Simulation summary

A neutral Si antisite on the Mg site (SiMg) in chalcopyrite magnesium silicon arsenide (32-atom cell, from the pure elements) was studied in PBEsol, where its formation energy equals 2.47 eV.
Within r²SCAN, a neutral Na antisite on the Au site (NaAu) in cubic Laves phase Au2Na (24-atom cell, Na-rich) is found to have a formation energy of -0.21 eV.
Within LDA, ordered Zr0.5Ti0.5Si (No. 26) is found to have a density of states N(E) averaged over approximately EF ± 0.2 eV of 0.297 states/eV per atom.
Within PBE+D3(BJ), the (11-20) facet of ordered Hg0.5Zn0.5S (No. 160) (4.0 Å film) is found to have an electron affinity (EA) of 4.11 eV.
A sheet of Si3H (with F for the outermost H) was studied in WC, where its calculated minimum direct band gap equals 1.267 eV.
Within PBEsol, the (010) surface of TiAl2 (Cmmm) (6.0 Å film) is found to have a work function of 4.32 eV.
The (010) facet of Ta2VC3 (tantalum vanadium carbide) (No. 71) (4.4 Å film) was studied in optB88-vdW, where its work function equals 3.82 eV.
Within PBE, substitutional S on the Se site (SSe) (site 3 of 3) in a sheet of arsenic triselenide (1 in 18) is found to have an energy of substitution of 0.06 eV.